Simulation summary

According to TM, Mn2LuSi2 (I4/mmm, #139) has a formation energy from the elements of -0.71 eV per atom. According to N12, ZnZr2Cd2 (I4/mmm, #139) has a density of states N(E) averaged over approximately E_F ± 0.2 eV of 0.705 states/eV per atom.